Computed values

Calculations on a vanadium dopant on a hafnium site in Hf2S2Se4Ti (#164) (1/8 substitution) with r2SCAN+D3(BJ) yield a density of states within about 0.4 eV of the Fermi energy of 0.259 states/eV per atom, a degree of spin polarisation around E_F of 26.53 %, a total magnetic moment per cell of 1.232 μB and a maximum spin magnetic moment on a single atom of 1.511 μB.
With rev-vdW-DF2, we obtain for a sheet of cupric bromide (#12) (1 monolayer) an avg. NN distance r_NN of 2.415 Å, a vertical height h between the lowest and highest atoms of 3.001 Å, a length of lattice vector a of 3.436 Å and a lattice parameter b of 7.214 Å.
With DFT-r2SCAN, we obtain for BiO8TaY2 (#119) a formation energy per atom of -2.75 eV/atom.
Calculations on a neutral Cs-on-K antisite in CsKZnSn (Amm2) (32-atom cell, from the pure elements) with PET-OMat-S (machine-learned potential) yield a formation enthalpy of -0.06 eV.
Calculations on a chromium dopant on a sulfur site (CrS) in orthorhombic indium monosulfide (1/16 substitution) with PBEsol+DMFT yield a long-time d-shell moment in the paramagnet (maximum over sites) of 4.333 μB and a maximum short-time (τ = 0) d-shell moment of 4.417 μB.
With DFT-PBEsol, we obtain for the (110) Al4MnRu5 surface (#123) (8.4 Å thick film) a workfunction of 4.82 eV.
With r2SCAN+SOC, we obtain for Ag2Al2Sr (#139) a calculated energy gap of 0.00 eV.
Calculations on the (001) surface of ScAu3 (Pmmn) (10.0 Å film) with DFT-HSE06 yield a density of states within about 0.2 eV of the Fermi energy of 0.347 states/eV per atom.
Calculations on the (10-11) AlB2-type yttrium diboride surface (6.8 Å thick film) with DFT-HSE06 yield a density of states within about 0.2 eV of the Fermi energy of 0.304 states/eV per atom.
With DFT-PBEsol, we obtain for the (11-20) surface of Pd5AgSn3 (P63/mcm) (7.9 Å film) a density of states within about 0.2 eV of the Fermi energy of 0.513 states/eV per atom.
With DFT-r2SCAN, we obtain for the (100) CaGa2NiRu surface (#119) (6.2 Å thick film) a γ_surf of 1.58 J m⁻².
Calculations on the (10-10) BFeTa surface (#189) (15.3 Å thick film) with DFT-r2SCAN yield a magnetic moment per atom of 0.25 μ_B/atom.
Calculations on the (110) surface of Fe4NiAl5 (P4/mmm) (4.0 Å film) with DFT-HSE06 yield a magnetic moment per atom of 1.12 μ_B/atom.
Calculations on InSn4Ti4Tl3 (#8) with DFT-r2SCAN yield a density of states within about 0.4 eV of the Fermi energy of 0.540 states/eV per atom.
Calculations on the (001) CsHO7S2 surface (#2) (8.6 Å thick film) with DFT (LDA) yield a CBM depth below vacuum of 1.87 eV.
Calculations on a bromine dopant on a tellurium site (BrTe) (site 2 of 2) in In4SbTe3 (#139) (1/12 substitution) with HISS yield a density of states within about 0.4 eV of the Fermi energy of 0.306 states/eV per atom.